| formula | space group | system | method | remark | result |
|---|---|---|---|---|---|
| orthorhombic Al2AsGa4Sb5 | No. 21 | - | DFT (PBEsol) | - | E_form 0.02 eV atom⁻¹ |
| trigonal SSe3Zn4 | No. 156 | at a pressure of 4.5 GPa | hybrid DFT (HSE06) | - | theoretical E_g 2.70 eV |
| monoclinic AsB2Ga2N2Sb | No. 8 | - | optB88-vdW | doubtful: it includes the strain energy of another functional's geometry | E_form -0.08 eV atom⁻¹ |
| monoclinic AlO4V | No. 13 | at a pressure of 3 GPa | DFT (r2SCAN) | without LO-TO splitting | highest phonon wavenumber at q = 0 (without LO–TO splitting) 869 cm⁻¹ |
| ZrSn | P4/mmm | - | BEEF-vdW | - | average volume per atom 22.7 Å3/atom |
| rhombohedral Al3LaPt4 | No. 166 | - | DFT (PBEsol) | - | density of electronic states g(E) within roughly 0.2 eV on either side of the Fermi level 0.288 states/eV per atom |
| rhombohedral BiCl6InK2 | No. 146 | - | hybrid DFT (HSE06) | - | theoretical lowest direct bandgap 3.081 eV |
| rhombohedral CMgZr2 | No. 160 | - | DFT (PBEsol) | - | density of electronic states g(E) within roughly 0.2 eV on either side of the Fermi level 0.690 states/eV per atom; Fermi velocity averaged over the Fermi surface 2.934 10⁵ m/s; isotropic shear modulus μ (Hill approximation) 24.65 GPa; polycrystalline Young's modulus (Hill) 67.84 GPa; single-crystal elastic constant C11 200.7 GPa; single-crystal elastic constant C12 73.92 GPa |
| Ta2WMo3 | Amm2 | - | DFT (r2SCAN) | - | electrical resistivity at 300 K 5.2 micro-ohm cm |
| Zr4SiSn | I422 | - | rev-vdW-DF2 | - | theoretical E_g 0.00 eV |
| rhombohedral Br6Cu2Mo | No. 148 | - | rVV10 | - | softest optical mode frequency at q = 0 (negative if unstable) 43.19 cm⁻¹ |
| orthorhombic MgP2 | No. 33 | - | DFT (r2SCAN) | doubtful: two programs disagree under PBEsol | average volume per atom 23.1 Å3/atom |